{"formula": "Cl₆CsInPb", "sg": "P312", "case": "under uniaxial strain of -2.4% in the [112̄0] direction", "xc": "r2SCAN+rVV10", "mean atomic volume [Å^3/atom]": 36}
{"formula": "CsSnTe₃", "sg": "P1̄", "xc": "r2SCAN", "remark": "doubtful", "harmonic average of the effective mass of holes over crystal directions [mₑ]": 1.028}
{"formula": "GaSb₃Se₃Te₃", "sg": "Pm", "xc": "r2SCAN+rVV10+SOC", "computed electronic band gap [eV]": 0.0}
{"formula": "MoN₄NbZr₂", "sg": "Pmm2", "xc": "HSE06", "electronic density of states near the Fermi level (within about 0.2 eV) [states/eV per atom]": 0.350}
{"formula": "HKRb₂Te", "sg": "P4/mmm", "case": "under uniaxial strain of +1% in the [100] direction", "xc": "SG4", "mean atomic volume [Å^3/atom]": 33}
{"formula": "Al₃GeSr₂", "sg": "R3̄m", "xc": "PBEsol", "remark": "doubtful: two programs disagree under PBEsol", "electron-phonon mass enhancement parameter λ": 0.561}
{"formula": "BiIn₂Ni₄SbTi₄", "sg": "I4̄", "case": "-0.5% biaxial strain parallel to (001)", "xc": "r2SCAN", "mean atomic volume [Å^3/atom]": 17}
{"formula": "AuCl₂Li", "sg": "I4̄2d", "xc": "PBEsol", "lowest q = 0 optical phonon frequency ν_opt (minus sign if imaginary) [cm-1]": -55.51}
{"formula": "HfNTa", "sg": "P4/nmm", "xc": "r2SCAN", "lattice constant a [Å]": 3.306, "length of lattice vector c [Å]": 7.734, "density [g/cm^3]": 14.67, "mean nearest-neighbor separation [Å]": 2.155, "mean separation ⟨d⟩ between hafnium and its 5 closest neighbors [Å]": 2.308}
{"formula": "Sc4AlGaN2", "sg": "P-6m2", "case": "on the lattice of Sc4InGaN2", "xc": "PBEsol", "electronic density of states near the Fermi level (within about 0.2 eV) [states/eV per atom]": 0.562}
{"formula": "CaIrPtSi2", "sg": "I-4m2", "xc": "LDA", "mean atomic volume [Å^3/atom]": 16}
{"formula": "LaLuO₃", "sg": "P6̄m2", "xc": "PBEsol", "remark": "without LO-TO splitting", "highest optical phonon frequency at Γ [cm-1]": 624}
{"formula": "VS", "sg": "Pnma", "case": "+1.5% shear strain between [001] and [100]", "xc": "r2SCAN", "lowest q = 0 optical phonon frequency ν_opt (minus sign if imaginary) [cm-1]": 120.4}
{"formula": "C₂SiTi", "sg": "R3m", "case": "1.5 GPa", "xc": "PBEsol+DMFT", "computed electronic band gap [eV]": 1.3}
{"formula": "Ir₇Nb", "sg": "Fm3̄m", "xc": "PBEsol", "νH": 0.245, "longitudinal wave speed cL in a polycrystal [km/s]": 5.637, "polycrystalline transverse sound velocity [km/s]": 3.276, "elastic Debye temperature θD [K]": 445.5}
{"formula": "α-O₅V₂", "sg": "Pmmn", "case": "+3% biaxial strain parallel to (100)", "xc": "r2SCAN+rVV10", "total energy per atom referenced to zero strain [meV/atom]": 8.178, "⟨σ∥⟩ (tension positive) [GPa]": 3.228}